Q: What does r2SCAN+rVV10 give for CdSnBi2 (space group Fm-3m)?
A: The average atomic basin volume of cadmium from Bader analysis is 23.2 Å3, the average atomic basin volume of tin from Bader analysis is 26.6 Å3 and the average atomic basin volume of bismuth from Bader analysis is 31.0 Å3.

Q: What does r2SCAN give for Ba2CuAmO6 (space group I4/mmm)?
A: The separation of the two highest valence bands in the VBM spin channel is 0.03 eV.

Task: estimate the r2SCAN result for Cu<sub>2</sub>Mn<sub>2</sub>Sr<sub>3</sub>As<sub>4</sub> (space group P-3m1, no. 164).
Answer: d<sub>NN</sub>(Cu–As) 2.46 Å, d<sub>NN</sub>(Mn–As) 2.52 Å and d<sub>NN</sub>(Sr–As) 3.16 Å

Task: estimate the HSE06 result for CrFeLi<sub>2</sub>O<sub>4</sub> (space group P-1, no. 2).
Answer: calculated E<sub>g</sub> 2.89 eV

Task: estimate the r2SCAN result for Nb<sub>3</sub>C<sub>2</sub>P (space group P6<sub>3</sub>/mmc, no. 194).
Answer: average atomic basin volume of niobium from Bader analysis 11.7 Å3, average atomic basin volume of carbon from Bader analysis 11.8 Å3 and average atomic basin volume of phosphorus from Bader analysis 17.9 Å3

Task: estimate the r2SCAN shifted to the HSE06 gap result for TcY<sub>6</sub>O<sub>12</sub> (space group R-3, no. 148).
Answer: n<sub>o</sub>(589 nm) 2.23 and real part of the refractive index for E ∥ c at 589 nm 2.20

Q: What does r2SCAN give for Au<sub>8</sub>CaSb<sub>3</sub> (space group P1, no. 1)?
A: The ρλ product along the least favorable axis is 29.1 ×10⁻¹⁶ Ω m².

Q: What does r2SCAN give for Ba6MgIn5 (space group Cmmm)?
A: The bulk modulus K is 23 GPa.

Q: What does r2SCAN+rVV10 give for AuAsTe (space group Cm, no. 8)?
A: The real dielectric function ε<sub>1</sub>(633 nm) is -8.9 and the absorptive part ε<sub>2</sub> of the complex permittivity for 633 nm light is 18.

Q: What does r2SCAN give for SnPd<sub>14</sub>Sb (space group P4/mmm, no. 123)?
A: The density of states at the Fermi level is 0.77 per eV per atom.

Task: estimate the r2SCAN result for Zr<sub>4</sub>Ge<sub>2</sub>CN (space group P-3m1, no. 164).
Answer: Im ε<sub>inter</sub> at ħω = 0.5 eV 48, Im ε<sub>inter</sub> at ħω = 0.75 eV 34, Im ε<sub>inter</sub> at ħω = 1 eV 26, Im ε<sub>inter</sub> at ħω = 1.25 eV 21, Im ε<sub>inter</sub> at ħω = 1.5 eV 19 and Im ε<sub>inter</sub> at ħω = 2 eV 17

Q: What does r2SCAN give for ordered Sr<sub>0.0625</sub>Ca<sub>0.9375</sub> (space group P4/mmm, no. 123)?
A: The bulk modulus K is 17 GPa.

Task: estimate the r2SCAN+U result for RuCoF<sub>5</sub> (space group C2/c, no. 15).
Answer: magnitude of the Ru quadrupole coupling constant 213 MHz and maximum ruthenium nuclear quadrupole resonance (NQR) frequency 62.5 MHz

Task: estimate the r2SCAN result for Zn<sub>4</sub>Mg<sub>2</sub>Ba<sub>3</sub> (space group C2/m, no. 12).
Answer: reflectance dip wavelength 520 nm and reflectivity at the bottom of the spectral dip 47 %

Q: What does r2SCAN+rVV10 give for Cr2Se2IBr (space group Pmm2)?
A: The in-plane effective electron mass m*<sub>e</sub>,∥ is 0.44 m₀, the electron DOS mass m<sub>de</sub> is 2.7 m₀, the effective density of states at the conduction band edge at room temperature is 1.1e+20 cm^-3, the gap to the next-higher conduction band in the same spin channel is 0.01 eV, the energy separation to the opposite-spin conduction band minimum is 1.44 eV and the m<sub>h</sub>* is 0.28 m₀.

Task: estimate the r2SCAN+U result for GaNbVO6 (space group P42nm).
Answer: separation of the two highest valence bands in the VBM spin channel 0.00 eV